a free-standing Hf0.5Zr0.5O2 slab (parent phase: tetragonal P42/nmc, orientation: (112), cation layers: 8) (indices based on a 3.6 × 3.6 × 5.2 Å unit cell, alternating Hf/Zr layers, 1 substitution(s) of 2 F for one O per 37 Å² on each side) was studied in r2SCAN on r2SCAN+rVV10 geometries (remark: not checked against measurements; the film left that phase as it relaxed, and what it became depends on the search; rough, as the bare film leaves this phase), where its energy change from the bare film (per O replaced by 2 F, taking up HF and giving off H2O, negative if favorable) equals -3.192 eV. fcc-Cu(100) with post-deposition-annealed Ti, 7.8 atoms/nm² placed at random (averaged over 2 independent structures, in-plane cell area 102 Å²) was studied in PBEsol + Boltzmann transport (remark: the same calculation in r2SCAN missed its lab check; the added atoms have clustered), where its diffuseness 1 - p of electron scattering (share of drift momentum lost, 0 if specular) equals 0.987 and its added resistivity times thickness per surface of a thick film equals 11.32 μΩ cm nm. an adlayer of Me-amd on Sc/Si-terminated ScSi(010) (axes c < a < b) (1.16 nm² cell, Me-amd: N,N'-dimethylacetamidinate) was studied in rev-vdW-DF2, where its work function (0.9 per nm²) equals 2.52 eV, its mean Bader charge per adsorbate (0.9 per nm²) equals -0.76 e, its work function (1.7 per nm²) equals 2.27 eV, its mean Bader charge per adsorbate (1.7 per nm²) equals -0.76 e, its work function (2.6 per nm²) equals 2.11 eV and its mean Bader charge per adsorbate (2.6 per nm²) equals -0.76 e. Within PBEsol + Boltzmann transport, D022 Al3Ti(112) with a flat, clean surface (smallest surface unit cell) (remark: the same calculation in r2SCAN missed its lab check on pure metals) is found to have a diffuseness 1 - p of electron scattering (share of drift momentum lost, 0 if specular) of 0.701, an added resistivity times thickness per surface of a thick film (averaged over current directions) of 17.68 μΩ cm nm, an added resistivity times thickness per surface of a thick film (current along [11-1]) of 18.19 μΩ cm nm, an added resistivity times thickness per surface of a thick film (current along [1-10]) of 17.10 μΩ cm nm, a diffuseness 1 - p of electron scattering (share of drift momentum lost, 0 if specular) (before relaxation) of 0.683 and an added resistivity times thickness per surface of a thick film (if it were fully diffuse) of 25.22 μΩ cm nm. Within DFT (r2SCAN), an O atom (neighbours Ga at 1.87 Å (which has 4 O), Zn at 1.95 Å (4 O), Zn at 1.97 Å (3 O); 2.95 Å from the defect) at an O vacancy (charge +1; the missing O was bonded to 1 Ga and 2 Zn; nearest metals Zn at 1.5 Å, Zn at 1.8 Å, Ga at 2.9 Å, Zn at 3.0 Å and Zn at 3.5 Å) in amorphous gallium-zinc oxide (1:5 Ga:Zn) (remark: not checked against measurements; a learned potential made the glass; it may ionize in a larger cell; this form is never the stable one in HSE06) is found to have an isotropic ¹⁷O hyperfine coupling of -155 MHz, a principal ¹⁷O hyperfine value (smallest in size) of -145 MHz, a principal ¹⁷O hyperfine value (middle in size) of -146 MHz and a principal ¹⁷O hyperfine value (largest in size) of -174 MHz. Within hybrid DFT (HSE06), MoPt2-type Pt2W (r2SCAN-relaxed structure, a < b < c) is found to have a product ρλ of resistivity and mean free path (constant mean free path, along a) of 5.37 ×10⁻¹⁶ Ω m², a product ρλ of resistivity and mean free path (constant mean free path, along b) of 10.7 ×10⁻¹⁶ Ω m², a product ρλ of resistivity and mean free path (constant mean free path, along c) of 24.4 ×10⁻¹⁶ Ω m² and a product ρλ of resistivity and mean free path (constant mean free path, from the conductivity's mean over directions) of 9.36 ×10⁻¹⁶ Ω m². Within harmonic transition-state theory on optB88-vdW//rev-vdW-DF2, the elementary step CCCCC* + * → CCC* + C2* on Al-terminated RuAl(100) (remark: the same calculation in rev-vdW-DF2 missed its lab check on barriers) is found to have a log10 of the forward rate constant in s⁻¹ (200 °C) of -3.7, a log10 of the forward rate constant in s⁻¹ (300 °C) of -0.8, a log10 of the forward rate constant in s⁻¹ (400 °C) of 1.2 and a log10 of the backward rate constant in s⁻¹ (300 °C, per site at unit coverages) of 6.8. Within PBEsol ΔSCF on r2SCAN+rVV10 geometries, a C atom (in C6H18N3Ti; bonded to 3 H and N; one of 6 alike) of reacted Ti(NMe2)4 (split into C6H18N3Ti (on O and Zn) and C2H6N (on Ga)) on bare a-InGaZnO4 (coverage 0.86 × 10¹⁴ cm⁻²) (remark: not checked against measurements; one small patch, and a learned potential made the glass; other products may be lower) is found to have a core-level C 1s binding-energy shift (relative to C bonded to 3 H and N in gaseous Ti(NMe2)4) of 0.82 eV.